DFT results

| Formula | Theory | Remark | Result |
|---|---|---|---|
| AgI(110) deposited on MgSe₂(110), lattice match 2 | r2SCAN+rVV10 | - | work of separation 0.795 J/m²; shortest distance across 2.62 Å; interface dipole 0.301 eV |
| LaB₆(111) deposited on Cu(111), lattice match 2 | r2SCAN+rVV10 | - | work of separation 2.17 J/m²; shortest distance across 2.06 Å; contact potential -0.974 eV |
| Ti₂AlC(0001) deposited on SrTiO₃(100) | r2SCAN+rVV10 | this method failed a lab check: work of separation | work of separation 3.28 J/m² |
| P-62m Pd2Si(10-10) on C2/m HgCdO2(100) | r2SCAN+rVV10 | this method failed a lab check: work of separation | work of separation 2.42 J/m² |
| K₂SnCl₆(110) deposited on Mg₂Sn(110) | r2SCAN+rVV10 | - | work of separation 1.06 J/m²; shortest distance across 2.40 Å; interface dipole 0.402 eV |
| PbSe(100) deposited on PbZrO₃(001) | r2SCAN+rVV10 | - | work of separation 1.15 J/m²; shortest distance across 2.62 Å; interface dipole 0.530 eV |
| Fm-3m SrCl2(111) on Fm-3m HfO2(110), fit 3 | r2SCAN+rVV10 | - | work of separation 0.831 J/m²; shortest distance across 2.45 Å; interface dipole 1.25 eV |
| Ba₄Ta₂O₉(0001) deposited on Ba₅Ta₄O₁₅(0001) | r2SCAN+rVV10 | - | work of separation 1.16 J/m²; shortest distance across 2.53 Å; interface dipole -1.78 eV |
| RbNdO₂(101̄4) deposited on orthorhombic BaTiO₃(010) | r2SCAN+rVV10 | - | work of separation 0.621 J/m²; shortest distance across 2.42 Å; interface dipole -1.25 eV |
| Ni(001) on Ta-ended TaN(10−12) (tungsten carbide structure) | r2SCAN+rVV10 | - | work of separation 4.70 J/m²; work of adhesion (at most twice the metal's surface energy) 4.70 J/m²; contact angle 52.1 degrees; spacing 1.08 Å |
| SrNb₂O₆(011) deposited on Ba₂Bi₂O₅(100) | r2SCAN+rVV10 | - | work of separation 0.933 J/m²; shortest distance across 1.91 Å; interface dipole -0.344 eV |
| YPt₂(100) deposited on BeS(100) | r2SCAN+rVV10 | this method failed a lab check: work of separation | work of separation 2.08 J/m² |
| Fm-3m Pt(111) on Pm-3m BaMoO3(111), fit 2 | r2SCAN+rVV10 | - | work of separation 4.01 J/m²; shortest distance across 2.56 Å; contact potential 1.77 eV |
| Pt(100) deposited on LiH(100) | r2SCAN+rVV10 | this method failed a lab check: work of separation | work of separation 3.09 J/m² |
| Hf₃AlN(021) deposited on CaO(100), lattice match 2 | r2SCAN+rVV10 | this method failed a lab check: work of separation | work of separation 1.29 J/m² |
| YH₂(111) deposited on SiGe(110) | r2SCAN+rVV10 | this method failed a lab check: work of separation | work of separation 1.87 J/m² |